At the r2SCAN+rVV10 level, the reaction Hf-O + H2O → Hf-OH + H-O of one molecule with one Hf-O bond in amorphous Hf2Si2O5N2 network (typical-bond average, N = 3) (remark: barely checked against measurements; a learned potential made the glass; probably about 0.2 eV too low, to judge by coupled cluster on molecules; the search is unsure in glasses with a metal; many such bonds gave no path; at some sites the attacked bond doesn't fully break; a higher saddle may lie on the way; at some sites a higher saddle may lie on the way) shows a transition-state energy (relative to the free gas and the empty glass) of 0.99 eV.

At the HSE06-D3(BJ)//r2SCAN+rVV10 level, the reaction B(CH3)3(g) → B(CH3)2* + CH3* (dissociative adsorption) at two neighbouring atoms of a step's edge (bare Si and bare Si) on H-covered 4H-SiC(000-1) with bilayer steps, apart from the reacting sites (A = 2.62 nm² per surface cell) (remark: r2SCAN+rVV10 missed its lab check on barriers; a spin crossing wasn't calculated; a structure isn't fully relaxed; its electronic state is in doubt) shows a transition-state energy (relative to the separated reactants) of -1.09 eV.

According to HSE06-D3(BJ)//r2SCAN+rVV10, the reaction O-H* + Hf(NMe2)4 → O-Hf(NMe2)3* + HNMe2 (Hf(NMe2)4 = tetrakis(dimethylamido)hafnium) at a full inhibitor layer of bis(dimethylamino)dimethylsilane (bound by SiMe2(NMe2)2 + H* → SiC4H12N* + C2H7N; 3.1 per nm²), less one molecule per cell, on amorphous Ta2O5 with 4.7 OH per nm² (1.27 nm² cell) (remark: not checked against measurements; from a constrained structure, not a true saddle; one patch of a glass that a learned potential made; the slab has a lower form) has a transition-state energy (relative to the separated reactants) of -0.72 eV and an activation barrier (from the adsorbed state) of 0.24 eV.

According to ωB97M-V//r2SCAN+rVV10 with a CCSD(T) cluster correction, the reaction O-H* + Ge2H6 → O-GeH2(GeH3)* + H2 on a-SiO2 (4.1 OH/nm²) (A = 1.45 nm² per cell) (remark: r2SCAN+rVV10 missed its lab check on barriers; one patch of a glass that a learned potential made; the slab has a lower form) has a transition-state energy (relative to the separated reactants) of 1.39 eV.

According to r2SCAN+rVV10, the reaction [C4H9S]* + HfI4 → I* + [C4H9S]HfI3 at a full inhibitor layer of butanethiol (bound by BuSH → C4H9S* + ½ H2; 6.1 per nm²), less one molecule per cell, on bare Cu(111) slab (A = 1.48 nm² per cell) (remark: not checked against measurements; from a constrained structure, not a true saddle) has a transition-state energy (relative to the separated reactants) of 0.70 eV and an activation barrier (from the adsorbed state) of 1.36 eV.

According to optB88-vdW//r2SCAN+rVV10, the reaction MoO2Cl2 → MoO2Cl* + Cl* at a full inhibitor layer of HCOOH (bound by HCOOH → CHO2* + ½ H2; 5.6 per nm²), less one molecule per cell, on TiN (100), bare (A = 1.78 nm² per cell) (remark: not checked against measurements; from a constrained structure, not a true saddle) has a transition-state energy (relative to the separated reactants) of -1.94 eV, an activation barrier (from the adsorbed state) of -0.02 eV and a shift of the transition-state energy by the inhibitor (inhibited less uninhibited surface, each at its best site) of 1.54 eV.

At the r2SCAN+rVV10 level, the reaction B-N + H2 → B-H + H-N of one molecule with one B-N bond in SiBCN (amorphous, 8 at% H, model formula Si28B24N54C8H10) (at one 1.44 Å bond picked for a low product, with the attacked B bonded to 2 N and 1 C, and the leaving N to 1 H and 2 B at angles of 104° and 114° to the bond) (remark: barely checked against measurements; the glass is a bond-switching model; this glass's gap and easiest reactions may be those of defects; probably about 0.2 eV too low, to judge by coupled cluster on molecules; a higher saddle may lie on the way) shows a transition-state energy (relative to the free gas and the empty glass) of 1.49 eV and an activation barrier (from the molecule's lowest state beside the bond) of 1.44 eV.

According to RPBE//r2SCAN+rVV10, the reaction HfCp2Cl2 → Hf(C5H5)Cl2* + C5H5* (HfCp2Cl2 = dichlorobis(cyclopentadienyl)hafnium) on bare Pt(111) slab (A = 1.07 nm² per cell) (remark: r2SCAN+rVV10 missed its lab check on barriers; its electronic state is in doubt; the saddle covers only part of the step; the saddle may be that of another motion) has a transition-state energy (relative to the separated reactants) of 1.24 eV.